First-principles data

Calculations on the gas-phase dissociative electron attachment e⁻ + RuH(hfac)(CO)2 → RuH(CO)2 + hfac⁻ (hfac: hexafluoroacetylacetonato) with r2SCAN-D4//ωB97X-D3(BJ) (remark: not checked against measurements) yield a reaction threshold energy from thermochemistry at 0 K of 0.89 eV. With PBE0-D3(BJ)//ωB97X-D3(BJ), we obtain for the gas-phase dissociative electron attachment e⁻ + CoCp(CO)(OH2) → Co(CO)(OH2) + Cp⁻ (remark: not checked against measurements; a ground state's spin is unsure) a reaction threshold energy from thermochemistry at 0 K of 1.31 eV. Calculations on the gas-phase dissociative ionization e⁻ + Bi(NMe2)2 → Bi(NMe2) + NMe2⁺ (rearranged) + 2 e⁻ with ωB97M-V//ωB97X-D3(BJ) (remark: not checked against measurements; a ground state's spin is unsure) yield a reaction threshold energy from thermochemistry at 0 K of 7.19 eV. With B2GP-PLYP-D3(BJ)//ωB97X-D3(BJ), we obtain for the gas-phase ion-pair formation e⁻ + Co(C2Me2)(CO)2(NO) → Co(C2Me2)(CO)2⁺ + NO⁻ + e⁻ (C2Me2: 2-butyne) (remark: not checked against measurements) a reaction threshold energy from thermochemistry at 0 K of 7.59 eV. With PBE0-D3(BJ)//ωB97X-D3(BJ), we obtain for the gas-phase ion-pair formation e⁻ + Mo(PMe3)2 → Mo(PMe3)⁻ (as loosely held pieces) + PMe3⁺ + e⁻ (remark: not checked against measurements) a reaction threshold energy from thermochemistry at 0 K of 8.35 eV. Calculations on the gas-phase dissociative electron attachment e⁻ + Ti(NHtBu)(OMe)3 → Ti(NHtBu)(OMe)2⁻ + OCH3 with ωB97M-V//ωB97X-D3(BJ) (remark: not checked against measurements; a ground state's spin is unsure) yield a reaction threshold energy from thermochemistry at 0 K of 3.89 eV. With r2SCAN-D4//ωB97X-D3(BJ), we obtain for the gas-phase dissociative ionization e⁻ + Ge(SMe)4 → Ge(SMe)3 + SMe⁺ (rearranged) + 2 e⁻ (remark: not checked against measurements) a reaction threshold energy from thermochemistry at 0 K of 10.90 eV. With CCSD(T)//ωB97X-D3(BJ), we obtain for the gas-phase dissociative electron attachment e⁻ + P(NMe2)3 → P(NMe2)2⁻ + NMe2 (remark: not checked against measurements) a reaction threshold energy from thermochemistry at 0 K of 2.37 eV. Calculations on the gas-phase ion-pair formation e⁻ + Y(NH2)(OiPr)2 → Y(NH2)(OiPr)⁺ + OiPr⁻ + e⁻ with r2SCAN-D4//ωB97X-D3(BJ) (remark: not checked against measurements) yield a reaction threshold energy from thermochemistry at 0 K of 8.32 eV. Calculations on the gas-phase ion-pair formation e⁻ + GeMe3(NMe2) → GeMe3⁻ + NMe2⁺ (rearranged) + e⁻ with B2GP-PLYP-D3(BJ)//ωB97X-D3(BJ) (remark: not checked against measurements) yield a reaction threshold energy from thermochemistry at 0 K of 7.86 eV. Calculations on the gas-phase dissociative electron attachment e⁻ + GaCp3 → GaCp2⁻ (rearranged) + Cp with PBE0-D3(BJ)//ωB97X-D3(BJ) (remark: not checked against measurements) yield a reaction threshold energy from thermochemistry at 0 K of -0.17 eV. With PBE0-D3(BJ)//ωB97X-D3(BJ), we obtain for the gas-phase dissociative electron attachment e⁻ + Mg(NHMe)(NEtMe) → Mg(NHMe)⁻ + NEtMe (remark: not checked against measurements) a reaction threshold energy from thermochemistry at 0 K of 1.71 eV. With ωB97M-V//ωB97X-D3(BJ), we obtain for the gas-phase dissociative ionization e⁻ + PMe2(SiMe3) → PMe2 + SiMe3⁺ + 2 e⁻ (remark: not checked against measurements) a reaction threshold energy from thermochemistry at 0 K of 9.18 eV. With PBE0-D3(BJ)//ωB97X-D3(BJ), we obtain for the gas-phase ion-pair formation e⁻ + Zr(NMe2)3(O2CH) → Zr(NMe2)2(O2CH)⁺ + NMe2⁻ + e⁻ (remark: not checked against measurements) a reaction threshold energy from thermochemistry at 0 K of 8.40 eV. Calculations on the gas-phase ion-pair formation e⁻ + ScEt2(OH) → ScEt2⁺ (rearranged) + OH⁻ + e⁻ with B2GP-PLYP-D3(BJ)//ωB97X-D3(BJ) (remark: not checked against measurements) yield a reaction threshold energy from thermochemistry at 0 K of 9.27 eV. Calculations on the gas-phase dissociative electron attachment e⁻ + BMe3(PMe3) → BMe2(PMe3) + CH3⁻ with B2GP-PLYP-D3(BJ)//ωB97X-D3(BJ) (remark: not checked against measurements) yield a reaction threshold energy from thermochemistry at 0 K of 3.60 eV. Calculations on the gas-phase dissociative ionization e⁻ + VO(OEt)3 → V(OEt)3 + O⁺ + 2 e⁻ with PBE0-D3(BJ)//ωB97X-D3(BJ) (remark: not checked against measurements) yield a reaction threshold energy from thermochemistry at 0 K of 19.74 eV. Calculations on the polar dissociation of an isolated WCl5(NiPr2) molecule to WCl4(NiPr2)⁺ and Cl⁻ by electron impact with PBE0-D3(BJ)//ωB97X-D3(BJ) (remark: not checked against measurements) yield a reaction threshold energy from thermochemistry at 0 K of 5.80 eV. Calculations on the gas-phase dissociative electron attachment e⁻ + Si(CH2SiMe3)Cl3 → Si(CH2SiMe3)Cl2 + Cl⁻ with CCSD(T)//ωB97X-D3(BJ) (remark: not checked against measurements) yield a reaction threshold energy from thermochemistry at 0 K of 1.26 eV. Calculations on the gas-phase dissociative ionization e⁻ + IrCp(CO) → IrCp + CO⁺ + 2 e⁻ with CCSD(T)//ωB97X-D3(BJ) (remark: not checked against measurements; a ground state's spin is unsure) yield a reaction threshold energy from thermochemistry at 0 K of 16.86 eV. With PBE0-D3(BJ)//ωB97X-D3(BJ), we obtain for the gas-phase dissociative ionization e⁻ + PdCl2(tmeda) → PdCl(tmeda) + Cl⁺ + 2 e⁻ (tmeda: tetramethylethylenediamine) (remark: not checked against measurements) a reaction threshold energy from thermochemistry at 0 K of 16.31 eV. With CCSD(T)//ωB97X-D3(BJ), we obtain for the gas-phase dissociative ionization e⁻ + ZnH(NHtBu) → Zn(NHtBu) + H⁺ + 2 e⁻ (remark: not checked against measurements) a reaction threshold energy from thermochemistry at 0 K of 17.11 eV. With PBE0-D3(BJ)//ωB97X-D3(BJ), we obtain for the gas-phase dissociative ionization e⁻ + Pt(CO)2(py) → Pt(CO)(py)⁺ + CO + 2 e⁻ (py: pyridine) (remark: not checked against measurements) a reaction threshold energy from thermochemistry at 0 K of 8.22 eV. Calculations on the electron-attachment-induced cleavage of vapor-phase WF4(OH) into neutral WF3(OH) and the atomic fluorine anion with CCSD(T)//ωB97X-D3(BJ) (remark: not checked against measurements) yield a reaction threshold energy from thermochemistry at 0 K of 1.41 eV. With r2SCAN-D4//ωB97X-D3(BJ), we obtain for the gas-phase ion-pair formation e⁻ + Co(vtms)(CO)(NO) → Co(vtms)(CO)⁺ + NO⁻ + e⁻ (vtms: vinyltrimethylsilane) (remark: not checked against measurements) a reaction threshold energy from thermochemistry at 0 K of 8.70 eV. With ωB97M-V//ωB97X-D3(BJ), we obtain for the gas-phase dissociative electron attachment e⁻ + SnMe3(NiPr2) → SnMe2(NiPr2)⁻ + CH3 (remark: not checked against measurements) a reaction threshold energy from thermochemistry at 0 K of 1.09 eV. Calculations on the gas-phase dissociative ionization e⁻ + BMe2(acac) → BMe2⁺ + acac + 2 e⁻ (acac: acetylacetonato) with ωB97M-V//ωB97X-D3(BJ) (remark: not checked against measurements) yield a reaction threshold energy from thermochemistry at 0 K of 11.53 eV. Calculations on the gas-phase ion-pair formation e⁻ + YCl2(NEt2) → YCl(NEt2)⁺ (rearranged) + Cl⁻ + e⁻ with PBE0-D3(BJ)//ωB97X-D3(BJ) (remark: not checked against measurements) yield a reaction threshold energy from thermochemistry at 0 K of 7.26 eV. Calculations on the gas-phase dissociative ionization e⁻ + TiPh(OMe)3 → Ti(OMe)3⁺ + Ph + 2 e⁻ with ωB97M-V//ωB97X-D3(BJ) (remark: not checked against measurements) yield a reaction threshold energy from thermochemistry at 0 K of 9.54 eV. Calculations on the gas-phase ion-pair formation e⁻ + YCl2(NHtBu) → YCl(NHtBu)⁺ (rearranged) + Cl⁻ + e⁻ with PBE0-D3(BJ)//ωB97X-D3(BJ) (remark: not checked against measurements) yield a reaction threshold energy from thermochemistry at 0 K of 7.33 eV. With r2SCAN-D4//ωB97X-D3(BJ), we obtain for the gas-phase dissociative electron attachment e⁻ + W(vtms)(CO)4 → W(vtms)(CO)3⁻ (rearranged) + CO (vtms: vinyltrimethylsilane) (remark: not checked against measurements) a reaction threshold energy from thermochemistry at 0 K of 0.07 eV. With r2SCAN-D4//ωB97X-D3(BJ), we obtain for the gas-phase dissociative ionization e⁻ + Zr(NH2)(NMe2)2 → Zr(NH2)(NMe2) + NMe2⁺ (rearranged) + 2 e⁻ (remark: not checked against measurements; a ground state's spin is unsure) a reaction threshold energy from thermochemistry at 0 K of 9.83 eV.